First-principles data

| formula | symmetry | system | theory | remark | result | expt. |
|---|---|---|---|---|---|---|
| zinc-blende SnGe | - | - | TPSS | - | theoretical band gap 0.00 eV | - |
| AlGaTe₂ | - | 2D form, in-plane ε_xx = ε_yy = +0.8% | PBE+D3(BJ) | doubtful | electron affinity 3.57 eV | - |
| Pd₆Ge₂Si | No. 174 | - | PBE | - | formation energy -0.57 eV per atom | - |
| Ti4In2CN | P-3m1 | -3% uniaxial strain along [11-20] | PBEsol | - | mean transverse strain 0.660 % | - |
| Ti₂Si₃C₅ | No. 160 | - | LDA | doubtful: it includes the strain energy of another functional's geometry | formation energy 0.32 eV per atom | - |
| ZnCdSSe | No. 25 | under biaxial strain of +1.6% in the (001) plane | PBE | - | volume 25.0 Å³ per atom | - |
| zircon-type VCeO₄ | - | under biaxial strain of +0.8% in the (100) plane | PBE | doubtful | density of states within about 0.4 eV of the Fermi level 0.765 states/eV per atom; spin polarisation near the Fermi level 86.07 % | - |
| face-centered cubic Hf | - | - | WC | - | bulk modulus 110 GPa | Hf (P63/mmc): bulk modulus 109 GPa (300 K) |